First-principles data

r2SCAN+rVV10 run on AgAuS2 in C2/m, (100) surface finished: surface energy σ = 0.34 J/m²
r2SCANh run on K2CdSiTe4 in I-42m finished: magnetic moment = 0.00 Bohr magnetons per atom
r²SCAN run on ReOsB4 in Pmma finished: volume per atom = 9.0 Å^3/atom
r2SCAN+rVV10, for the best-conducting or the mean polarisation run on LiTaO2 in R-3m finished: lowest plasmon energy (best-conducting or mean polarization) = 3.73 eV
r²SCAN run on Na3Li2SbO5 in C2/m finished: magnetic moment = 0.00 Bohr magnetons per atom
Boltzmann equation in r2SCAN+rVV10 run on CdZnBr4 in I41cd, temperature: 300 finished: lattice thermal conductivity (κxx + κyy + κzz)/3 at 300 K (r2SCAN, BTE) = 0.29 W/mK, κ_lat along the lowest-conductivity axis (T = 300 K, BTE, r²SCAN) = 0.29 W/mK, κL anisotropy (max/min) at 300 K from the r²SCAN phonon BTE = 1.07, r2SCAN+vdW average phonon linewidth-to-frequency ratio at 300 K = 4.5 %, coherence fraction κC/(κP + κC) at 300 K in vdW-corrected r2SCAN = 48 %
r2SCAN, from the optical spectrum run on Cu7S3Cl4 in Cm finished: free-carrier plasma energy = 2.18 eV
HSE06 run on BePtS2 in P42/mmc, temperature: 300 finished: lattice thermal conductivity along the c axis at 300 K (BTE, HSE06) = 32.60 W/mK
r2SCAN+rVV10 run on HfSnSe3 in Pnma finished: magnetic moment = 0.00 Bohr magnetons per atom
r2SCAN+U run on Hf3V4O16 in P-1 finished: bulk modulus B = 139 GPa
r²SCAN run on Pd5CuHg3 in I4mm finished: formation energy = -0.12 eV/atom
r²SCAN run on Cu2GaBS4 in Pna21 finished: bulk modulus B = 100 GPa
r2SCAN+U run on Cu3TiTa3O11 in C2/c finished: formation energy = -2.52 eV/atom
DD-r2SCANH with spin-orbit coupling run on AgGaSiTe4 in I-4 finished: bandgap difference (lowest direct − fundamental, DD-r2SCANH) = 0.33 eV
r2SCAN+D4 run on ZrTe2Se in P21/m finished: volume per atom = 28.4 Å^3/atom
HSE06 run on CaMg4SnBi2 in Amm2 finished: volume per atom = 29.0 Å^3/atom
r²SCAN run on dilead trioxide in Pnma, temperature: 300 finished: lattice thermal conductivity along the most conductive direction at 300 K (BTE, r2SCAN) = 3.11 W/mK, mean κ_lat at 300 K with no phonon–isotope scattering (r2SCAN phonon BTE) = 1.91 W/mK, four-phonon contribution to the total scattering rate of heat-carrying phonons at 300 K (BTE, r2SCAN) = 14.5 %, thermal-conductivity-weighted median phonon mean free path at 300 K from r2SCAN BTE calculations = 18.2 nm, κ_lat along the a axis at 300 K from the phonon Boltzmann equation in r2SCAN = 1.31 W/mK, κ_lat,b (300 K, BTE, r2SCAN) = 3.11 W/mK
r²SCAN run on SbTe4 in R-3m finished: spin polarization of the current (negative for minority spin) = 0.00 %, minimum plasma frequency over all directions = 6.73 eV, plasma frequency maximized over polarization directions = 7.82 eV, resistivity–mean free path product = 10.6 10⁻¹⁶ Ω m², best-axis resistivity scaling figure of merit ρ0 × λ = 9.8 10⁻¹⁶ Ω m², product of bulk resistivity and mean free path along the least favourable axis = 12.6 10⁻¹⁶ Ω m²
r2SCAN+rVV10 run on Ca4YAsS4 in Immm finished: volume per atom = 23.2 Å^3/atom
r2SCAN+rVV10 run on NaLi11P4 in R-3m finished: shear modulus of elasticity = 38 GPa, tensile modulus = 89 GPa
anisotropic Eliashberg theory in PBEsol run on LiZn2SnO4 in I-42m finished: Tc obtained by solving the anisotropic Eliashberg equations = 10.3 K
r2SCAN+rVV10 run on CdZnP4 in Pc finished: density = 3.94 g/cc, E_compound − E_competing phases = 17 meV atom⁻¹, energy of cohesion = 3.09 eV/atom
r²SCAN run on Sc7B8O3 in P-3m1 finished: shear modulus of elasticity = 176 GPa, tensile modulus = 404 GPa
r²SCAN run on PtSnO4 in Cmmm finished: shear modulus of elasticity = 74.9 GPa, tensile modulus = 203 GPa
r2SCAN+rVV10 run on magnesium polonide in P63mc finished: lattice thermal conductivity along the most conductive direction at 300 K (BTE, r2SCAN) = 6.31 W/mK
r2SCAN+U run on Ba4SrFeOs2O12 in P4 finished: density = 7.30 g/cc, E_compound − E_competing phases = 31 meV atom⁻¹
r²SCAN run on ZnIr2Se4 in Fd-3m, temperature: 300 finished: κL,c(300 K) from DFT (r2SCAN) + phonon BTE = 17.03 W/mK
r2SCAN+rVV10 run on Sb(BO3)(TeO3) in P21 finished: shear modulus of elasticity = 29 GPa, tensile modulus = 73 GPa
r²SCAN run on Ba2PbInTi2Nb2O12 in P-4m2 finished: formation energy = -2.83 eV/atom
phonons alone in r2SCAN, at 300 K run on Hf2O in P-31m finished: r2SCAN electron mean free path at 300 K = 9.3 nm
PBEsol run on Li2NiSi in F-43m finished: shear modulus of elasticity = 59 GPa, tensile modulus = 145 GPa
HSE06 run on BiNOF6 in P-1 finished: calculated Eg = 4.85 eV